| Formula | Symmetry | System | Method | Remark | Result |
|---|---|---|---|---|---|
| Li$_{2}$ScTaS$_{4}$ | P2/m, #10 | - | PBEsol | doubtful: it includes the strain energy of another functional's geometry | heat of formation -1.57 eV atom⁻¹ |
| CSi$_{3}$ | P3m1, #156 | biaxially strained by +2.4% in the (0001) plane | PBE | doubtful | ΔE vs. the undeformed cell 11.76 meV per atom |
| ordered In$_{0.5}$Al$_{0.5}$P$_{0.25}$As$_{0.75}$ | Cm, #8 | -2.4% axial strain along [010] at fixed cross-section | PBEsol | - | computed band gap E$_{g}$ 0.81 eV |
| KCaI3 | Pm-3m | - | MACE-MPA-0 (machine-learned potential) | - | average volume per atom 47.2 A^3/atom |
| Sr2BiTaO6 | Pmm2 | on the lattice of Ca2BiTaO6 | PBE | doubtful | reciprocal of the direction-averaged inverse hole effective mass 1.054 m0 |
| PbSiO$_{3}$ | Pm$\bar{3}$m, #221 | +1.6% equibiaxial strain in (111), other strain components zero | PBE | - | CBM effective mass 0.26 m0 |
| ordered W$_{0.5}$Mo$_{0.5}$Al$_{5}$ | P312, #149 | at p = 12 GPa | r²SCAN | - | dilatation ΔV/V -7.249 % |
| Ge$_{2}$SbScTe$_{5}$ | P3m1, #156 | - | rev-vdW-DF2 | doubtful | CBM effective mass 0.26 m0 |
| LaYS3 | P3m1 | - | PBEsol | - | C13 55.65 GPa; C33 64.03 GPa; C44 42.44 GPa; Hill-averaged Poisson ratio 0.372; isotropic aggregate V$_{P}$ 4.506 km/s; polycrystalline transverse sound velocity 2.034 km/s |
| ordered Ta$_{0.5}$Nb$_{0.5}$VO$_{5}$ | Pm, #6 | [010] axis strained uniaxially by +2% | PBE | - | longest Ta bond length in the first coordination shell 2.213 Å; mean transverse strain ε$_{trans}$ -0.607 % |
| NiAgIn4 | I422 | - | SevenNet-0 (machine-learned potential) | - | average volume per atom 21.2 A^3/atom |
| In4AlP5 | R3m | - | PBE | - | average volume per atom 25.2 A^3/atom |